formula  symmetry  case  theory  remark  optical absorption edge taken at α = 1 μm⁻¹ [eV]
alpha-PbO2-type SnO2  Pbcn  gap: HSE06, wavelength: 589, thickness: 500  r2SCAN with independent particles and HSE06's gap, where absorption reaches 1 per μm  -  3.28
Ag2GeBr6  C2/m  -  r2SCAN+rVV10 with independent particles and r2SCAN+rVV10's gap, where absorption reaches 1 per μm  by direct transitions alone, 0.43 eV above the indirect gap  1.07
Zn2MoO4(TeO3)  P21  -  r2SCAN with independent particles and HSE06's gap, where absorption reaches 1 per μm  -  4.80
CaGa2As2  R-3m  -  r2SCAN with independent particles and HSE06's gap, where absorption reaches 1 per μm  by direct transitions alone, 0.48 eV above the indirect gap  0.87
Li4CdAs2  Pmm2  -  r2SCAN+rVV10 with independent particles and r2SCAN+rVV10's gap, where absorption reaches 1 per μm  -  1.35
Ga2CsSbSe2  P-4m2  -  r2SCAN+rVV10 with independent particles and HSE06's gap, where absorption reaches 1 per μm  -  0.94
AlBaGeH  P3m1  -  r2SCAN with independent particles and r2SCAN's gap, where absorption reaches 1 per μm  by direct transitions alone, 0.40 eV above the indirect gap  1.42
ZrHf3O4Se4  R3  -  r2SCAN with independent particles and HSE06's gap, where absorption reaches 1 per μm  by direct transitions alone, 0.72 eV above the indirect gap  3.81
W2O5Cl2  C2/m  -  an independent-particle absorption spectrum (r2SCAN+D4, shifted to HSE06's gap)  by direct transitions alone, 0.14 eV above the indirect gap  3.36
BeAgLiF4  I-4  -  an independent-particle absorption spectrum (r2SCAN+rVV10, shifted to HSE06's gap)  by direct transitions alone, 0.69 eV above the indirect gap  5.65
Ti12Hg7Sr5O36  Immm  -  r2SCAN with independent particles and HSE06's gap, where absorption reaches 1 per μm  -  3.24
RbCuTiTe3  C2221  -  an independent-particle absorption spectrum (r2SCAN, shifted to HSE06's gap)  by direct transitions alone, 0.26 eV above the indirect gap  1.66